ωB97M-V/SMD//B3LYP-D4 run on the aqueous cleavage of the Si-Ge bond of Si(OH)3-Ge(GeH3)3 (a cluster model of SiGe) by OH⁻, 3 further explicit waters, etchant at 1 mol/L, associative path (remark: this method missed its lab check; ωB97M-V's barriers for Ge and SiGe are far above those from measured etch rates) finished: gas-phase electronic contribution to the activation free energy at 25 °C = 48.7 kJ/mol, implicit solvation term in ΔG‡ (25 °C) = 8.5 kJ/mol, ZPE correction to the activation free energy at 25 °C = -5.0 kJ/mol, thermal enthalpy term ΔH‡_therm of the Gibbs energy of activation at 25 °C = -0.8 kJ/mol, entropic component of the activation free energy (−TΔS, 25 °C) = 0.9 kJ/mol
ωB97M-V/SMD//B3LYP-D4 run on the aqueous cleavage of the Si-O bond of Si-OH at a corner of the cube Si8O12, whose other corners bear H (a cluster model of SiO2) by water (helped by H3PO4), 3 further explicit waters, etchant at 1 mol/L, associative path (remark: this method missed its lab check) finished: gas-phase electronic contribution to the activation free energy at 25 °C = -40.4 kJ/mol, implicit solvation term in ΔG‡ (25 °C) = 60.8 kJ/mol, ZPE correction to the activation free energy at 25 °C = 1.3 kJ/mol, thermal enthalpy term ΔH‡_therm of the Gibbs energy of activation at 25 °C = -3.9 kJ/mol, entropic component of the activation free energy (−TΔS, 25 °C) = 68.0 kJ/mol